First-principles data

MgYPt4 (F-43m) (on the lattice of MgYNi4) was studied in PET-OMat-S (machine-learned potential) (remark: without LO-TO splitting), where its highest-frequency Γ mode without LO–TO splitting equals 396 1/cm. MnAgZnIn (P4mm) was studied in PBEsol (remark: doubtful: it relaxed to a cell whose proportions differ from the given one's by over 8%; without LO-TO splitting), where its highest-frequency Γ mode without LO–TO splitting equals 216 1/cm.